Li2GeSiO5 (Cm)
functional: r2SCAN+rVV10
density ρ: 2.61 g cm⁻³
cohesive energy (E_coh): 5.28 eV per atom

MnP-type RuAs
functional: r2SCAN+rVV10
density ρ: 9.69 g cm⁻³
cohesive energy (E_coh): 5.20 eV per atom
density of states at the Fermi level: 0.171 per eV per atom

titanite-type NaTiO(PO4)
functional: r2SCAN+rVV10
density ρ: 3.39 g cm⁻³
energy above the convex hull of competing phases: -26 meV/atom
cohesive energy (E_coh): 5.83 eV per atom

rutile IrO2
functional: r²SCAN
density ρ: 11.70 g cm⁻³
energy above the convex hull of competing phases: -249 meV/atom
cohesive energy (E_coh): 5.22 eV per atom
density of states at the Fermi level: 0.47 per eV per atom
observed: density 11.72 g/cm³ (tetragonal), cohesive energy 4.6736 eV per atom (tetragonal, 0 K)

LiSnBr3 (R3c, no. 161)
functional: r²SCAN
density ρ: 4.00 g cm⁻³
energy above the convex hull of competing phases: 16 meV/atom
cohesive energy (E_coh): 2.95 eV per atom

ThTaN3 (Imma, no. 74)
functional: r²SCAN
density ρ: 11.54 g cm⁻³
cohesive energy (E_coh): 7.32 eV per atom

InBO2 (P21)
functional: r2SCAN+rVV10
density ρ: 4.13 g cm⁻³
energy above the convex hull of competing phases: 129 meV/atom
cohesive energy (E_coh): 5.58 eV per atom

GeWO4 (C2/m, no. 12)
functional: r2SCAN+U
density ρ: 8.59 g cm⁻³

CsPaF6 (R-3, no. 148)
functional: r2SCAN+rVV10
density ρ: 5.45 g cm⁻³
energy above the convex hull of competing phases: -4 meV/atom
cohesive energy (E_coh): 5.51 eV per atom

SnI2 (P42/mmc, no. 131)
functional: r2SCAN+rVV10
density ρ: 4.90 g cm⁻³
energy above the convex hull of competing phases: 32 meV/atom
cohesive energy (E_coh): 2.62 eV per atom
observed: SnI2 (C2/m): cohesive energy 2.27 eV per atom (heats of formation); SnI2 (monoclinic, C2/m): density 5285 kg/m³ (298 K)

OsCu2Be3 (P-3m1, no. 164)
functional: r²SCAN
density ρ: 9.48 g cm⁻³
energy above the convex hull of competing phases: 109 meV/atom
cohesive energy (E_coh): 4.66 eV per atom
density of states at the Fermi level: 0.33 per eV per atom

LiCaFeAs2 (P4/nmm, no. 129)
functional: GGA-PBEsol
density ρ: 5.01 g cm⁻³
density of states at the Fermi level: 0.39 per eV per atom

NbO2Br (Pnma)
functional: r2SCAN+D4
density ρ: 4.85 g cm⁻³
energy above the convex hull of competing phases: -9 meV/atom

CsKCdPb (P21/m, no. 11)
functional: r2SCAN+rVV10
density ρ: 4.91 g cm⁻³
cohesive energy (E_coh): 1.79 eV per atom

Ba3Ge2O4Te3 (R3m, no. 160)
functional: r²SCAN
density ρ: 5.24 g cm⁻³
cohesive energy (E_coh): 4.69 eV per atom
observed: density 5.366 g/cm³ (trigonal, calculated from lattice parameters, X-ray)

InPS4 (Cmcm)
functional: optB86b-vdW
density ρ: 3.21 g cm⁻³
energy above the convex hull of competing phases: 35 meV/atom
observed: InPS4 (tetragonal, I-4): density 3.177 g/cm³ (calculated from X-ray cell)

BaCu2In3 (P6/mmm, no. 191)
functional: GGA-PBEsol
density ρ: 7.51 g cm⁻³
density of states at the Fermi level: 0.37 per eV per atom

tetragonal PbTiO3
functional: r²SCAN
density ρ: 7.60 g cm⁻³
energy above the convex hull of competing phases: -27 meV/atom
cohesive energy (E_coh): 5.75 eV per atom
observed: density 7.9 g/cm³ (single crystal)

Li2AgGe (Fm-3m, no. 225)
functional: GGA-PBE
density ρ: 5.26 g cm⁻³
energy above the convex hull of competing phases: 83 meV/atom
cohesive energy (E_coh): 2.62 eV per atom
density of states at the Fermi level: 0.31 per eV per atom

ThCN (C2/m, no. 12)
functional: r2SCAN+rVV10
density ρ: 8.53 g cm⁻³
energy above the convex hull of competing phases: 46 meV/atom
cohesive energy (E_coh): 7.48 eV per atom

L21 Au2CuAl
functional: r²SCAN
density ρ: 13.31 g cm⁻³
energy above the convex hull of competing phases: -19 meV/atom
cohesive energy (E_coh): 3.84 eV per atom
density of states at the Fermi level: 0.25 per eV per atom

Zn2InGe2As5 (C2221, no. 20)
functional: r2SCAN+rVV10
density ρ: 5.44 g cm⁻³
energy above the convex hull of competing phases: 17 meV/atom
cohesive energy (E_coh): 3.17 eV per atom

ThSbTe (P4/nmm, no. 129)
functional: GGA-PBE
density ρ: 8.84 g cm⁻³
energy above the convex hull of competing phases: -47 meV/atom
cohesive energy (E_coh): 4.84 eV per atom
density of states at the Fermi level: 0.51 per eV per atom

Li3CuNb4O8 (P63/mmc, no. 194)
functional: r2SCAN+rVV10
density ρ: 6.23 g cm⁻³
energy above the convex hull of competing phases: 133 meV/atom
cohesive energy (E_coh): 6.07 eV per atom

LiSiBO4 (I-4, no. 82)
functional: r²SCAN
density ρ: 2.78 g cm⁻³
cohesive energy (E_coh): 6.11 eV per atom

BaGe2S5 (Fd-3m, no. 227)
functional: r2SCAN+rVV10
density ρ: 3.53 g cm⁻³
energy above the convex hull of competing phases: -9 meV/atom
cohesive energy (E_coh): 4.22 eV per atom
observed: density 3.55 g/cm³ (cubic, calculated from X-ray cell)

Ca3LaBi2 (I4mm, no. 107)
functional: r2SCAN+rVV10
density ρ: 5.69 g cm⁻³
cohesive energy (E_coh): 3.56 eV per atom
density of states at the Fermi level: 0.441 per eV per atom

(ClO2)BF4 (Cc, no. 9)
functional: r2SCAN+D4
density ρ: 2.49 g cm⁻³
energy above the convex hull of competing phases: -32 meV/atom

Co2NiBe3 (P-3m1)
functional: r²SCAN
density ρ: 6.62 g cm⁻³
energy above the convex hull of competing phases: -2 meV/atom
cohesive energy (E_coh): 4.55 eV per atom
density of states at the Fermi level: 0.40 per eV per atom

ZrRuSb (F-43m)
functional: r²SCAN
density ρ: 8.29 g cm⁻³
energy above the convex hull of competing phases: 60 meV/atom
cohesive energy (E_coh): 5.51 eV per atom
density of states at the Fermi level: 1.32 per eV per atom

In3Te4I (Cm, no. 8)
functional: r2SCAN+rVV10
density ρ: 5.49 g cm⁻³
energy above the convex hull of competing phases: 8 meV/atom
cohesive energy (E_coh): 2.88 eV per atom

Sb3AsO2S4 (P21, no. 4)
functional: r2SCAN+D4
density ρ: 4.71 g cm⁻³
energy above the convex hull of competing phases: 39 meV/atom